Be3 Se1 Te3 Zn1 (Pm) by DFT-PBEsol → lowest zone-center optical phonon frequency (negative if imaginary) 53.41 1/cm
L12 PdCu3 (Pm-3m), at 3 GPa by DFT-HSE06 → lowest zone-center optical phonon frequency (negative if imaginary) 148.5 1/cm
AlTe (R-3m) by DFT (LDA) → lowest zone-center optical phonon frequency (negative if imaginary) 49.06 1/cm
Hg5S3Te2 (I-4m2) by MACE-MPA-0 (machine-learned potential) → lowest zone-center optical phonon frequency (negative if imaginary) 19.45 1/cm
Ag1 C1 N1 O1 (P2_1/m), uniaxial ε_[100] = -4.5%, ε⊥ = 0 by rVV10 → lowest zone-center optical phonon frequency (negative if imaginary) 36.19 1/cm
Ga2 Hf1 Mg1 O6 (R3), -1.2% [11-20] uniaxial strain by DFT-r2SCAN → lowest zone-center optical phonon frequency (negative if imaginary) 143.8 1/cm, average high-frequency dielectric constant 3.929, static refractive index n(0) averaged over directions 1.982
Al2 La2 O2 S1 Se3 (Pmc2_1) by HISS → lowest zone-center optical phonon frequency (negative if imaginary) 64.09 1/cm
Ni5Ag (P4/mmm), on the lattice of Ni5Cu by DFT-HSE06 → lowest zone-center optical phonon frequency (negative if imaginary) 93.34 1/cm
AlSiP (P3m1) by DFT-PBEsol → lowest zone-center optical phonon frequency (negative if imaginary) 88.95 1/cm, average lattice thermal conductivity at room temperature 71.16 W/m·K, in-plane (⊥ c) lattice thermal conductivity at room temperature 73.83 W/m·K, c-axis lattice thermal conductivity at room temperature 65.83 W/m·K, isotopically pure lattice thermal conductivity κ_pure at room temperature, averaged over x, y and z 71.95 W/m·K
Li1 Na1 Se3 Zr1 (C2/m), +0.8% (001) biaxial strain by DFT-PBEsol → lowest zone-center optical phonon frequency (negative if imaginary) 56.92 1/cm
NaGaO2 (R-3m), +2% biaxial strain in the (0001) plane by DFT-HSE06 → lowest zone-center optical phonon frequency (negative if imaginary) 164.2 1/cm
CsInTe2 (I-4m2) by DFT-r2SCAN → lowest zone-center optical phonon frequency (negative if imaginary) 46.91 1/cm, average lattice thermal conductivity at room temperature 1.377 W/m·K, in-plane (⊥ c) lattice thermal conductivity at room temperature 1.662 W/m·K, c-axis lattice thermal conductivity at room temperature 0.808 W/m·K, isotopically pure lattice thermal conductivity κ_pure at room temperature, averaged over x, y and z 1.389 W/m·K